Computed values

| Crystal | Space group | Functional | Ratio of coherence conductivity κc to total lattice thermal conductivity κL at room temperature (BTE with the r2SCAN functional) [%] | Ratio of largest to smallest principal lattice thermal conductivity at room temperature from the phonon Boltzmann equation at the r²SCAN level | Minimum principal component of κph(300 K) from the BTE at the r²SCAN level [W/(m·K)] | r2SCAN BTE mode-averaged phonon linewidth normalized by frequency at room temperature [%] | Average lattice thermal conductivity at room temperature from the Boltzmann transport equation with r2SCAN [W/(m·K)] |
|---|---|---|---|---|---|---|---|
| Mg3In2Se6 | R3, #146 | Boltzmann equation in r2SCAN+rVV10 | 2.44 | 1.21 | 3.21 | 1.34 | 3.43 |